DFT results

## SrSb3O6 (#148)
r2SCAN meta-GGA results
remark: only rough, in a semimetal
principal plasma energy ratio ħω_p,mid/ħω_p,max: 0.41

## Cu3Mg2SbO6 (#167)
harmonic phonons in HSE06 (as a correction to r2SCAN's) results
average phonon frequency (HSE06): 359 cm^-1
harmonic ZPVE at the HSE06 level: 66.8 meV atom⁻¹
lowest phonon frequency at cell-doubling wavevectors (HSE06, negative if imaginary): 31 cm^-1
highest HSE06 phonon frequency: 785 cm^-1
HSE06-calculated single-axis √⟨u²⟩ of O at T = 0 K: 0.0515 angstrom
O mean force constant ⟨F⟩ from HSE06: 250 N/m

## ScFe6Ga6 (#71)
phonons alone in PBEsol, with the spins held in order, at 300 K results
electron MFP for e-ph scattering ℓ_e-ph(300 K): 7.1 nm
ρ_ph(300 K): 24.22 μΩ-cm

## Sr2LuPaO6 (P21/c)
r2SCAN meta-GGA results
shear modulus: 65 GPa
modulus of elasticity: 168 GPa

## Zr4BN2 (#63)
r2SCAN with the coupling to phonons results
γ (r2SCAN, with SOC correction if any): 6.29 mJ/(mol K²)

## AgBF4 (#62)
HSE06 hybrid DFT results
calculated minimum direct band gap: 5.35 eV

## Sr2Bi2O2Se3 (C2/m)
a learned potential, harmonic, on a structure that the potential relaxed and DFT didn't results
wavenumber of the lowest-lying q = 0 optical phonon computed with an ML potential (negative for an unstable mode): 48 cm^-1
ω_max(Γ) (MLIP, no LO-TO splitting): 562 cm^-1
lowest phonon frequency at cell-doubling wavevectors from a machine-learning potential (negative if imaginary): 10 cm^-1
largest imaginary phonon frequency from a machine-learning potential (given as negative, 0 if none): 0 cm^-1
phonon ω_max (MLIP): 570 cm^-1
average vibrational frequency calculated with a machine-learned force field: 169 cm^-1

## Ti2Zn2Al (#139)
r2SCAN meta-GGA results
mean atomic volume: 15.3 A^3/atom